Computed values

1. Ti2Ru3Ga (space group P-3m1): r2SCAN meta-GGA DOS at the Fermi level 0.53 per eV per atom
2. ScCoZn11 (space group C2/m): r2SCAN meta-GGA DOS at the Fermi level 0.37 per eV per atom
3. Sc4Rh3Al16 (space group P4/mmm): r2SCAN meta-GGA DOS at the Fermi level 0.27 per eV per atom
4. LaCo4B (space group P6/mmm): r2SCAN meta-GGA DOS at the Fermi level 0.56 per eV per atom
5. Co2Ni8Zn (space group C2/m): r2SCAN meta-GGA DOS at the Fermi level 0.82 per eV per atom
6. Li3Pu3TaS8 (space group R-3m): r2SCAN meta-GGA DOS at the Fermi level 0.48 per eV per atom
7. SrAu6Zn6 (space group Immm): r2SCAN meta-GGA DOS at the Fermi level 0.27 per eV per atom
8. Ni5PdS8 (space group F-43m): r2SCAN meta-GGA DOS at the Fermi level 0.41 per eV per atom
9. Mn2Pt5Al (space group Pbam): r2SCAN meta-GGA DOS at the Fermi level 0.32 per eV per atom
10. Sr2AuZn (space group Amm2): r2SCAN meta-GGA DOS at the Fermi level 0.63 per eV per atom
11. Sr2IrPt3Ga4 (space group P-4m2): r2SCAN meta-GGA DOS at the Fermi level 0.37 per eV per atom
12. La4CoPt (space group C2/c): r2SCAN meta-GGA DOS at the Fermi level 0.92 per eV per atom
13. NbV5Sn2 (space group P-4m2): r2SCAN meta-GGA DOS at the Fermi level 0.79 per eV per atom
14. SrPdO(PO4) (space group C2/c): r2SCAN meta-GGA DOS at the Fermi level 0.30 per eV per atom
15. NiPdCuAl (space group F-43m): r2SCAN meta-GGA DOS at the Fermi level 0.50 per eV per atom
16. LaNiRuB2 (space group I-4m2): r2SCAN meta-GGA DOS at the Fermi level 0.39 per eV per atom
17. Tl2Cr3Se6 (space group C2/m): r2SCAN meta-GGA DOS at the Fermi level 0.28 per eV per atom
18. ZrNiPtIn (space group F-43m): r2SCAN meta-GGA DOS at the Fermi level 0.67 per eV per atom
19. Ca4ScAg5 (space group P4/mmm): r2SCAN meta-GGA DOS at the Fermi level 0.79 per eV per atom
20. Ce2Ir2Pb (space group P4/mbm): r2SCAN meta-GGA DOS at the Fermi level 0.91 per eV per atom
21. La3Pd2Pt (space group Cmmm): r2SCAN meta-GGA DOS at the Fermi level 0.76 per eV per atom
22. BaSrMo2O6 (space group I4/mmm): r2SCAN+U DOS at the Fermi level 0.14 per eV per atom
23. CrCo5 (space group Amm2): r2SCAN meta-GGA DOS at the Fermi level 0.86 per eV per atom
24. Co4RuAl5 (space group P4/mmm): r2SCAN meta-GGA DOS at the Fermi level 0.24 per eV per atom